Simulation summary

r2SCAN run on Ru substituting for Sc at the Σ5 (310)[001] symmetric tilt grain boundary in L12 Al3Sc, solute coverage 0.95 atoms/nm² (remark: not checked against measurements) finished: lowest segregation energy relative to the same kind of site in bulk Al3Sc (negative if bound) = -1.08 eV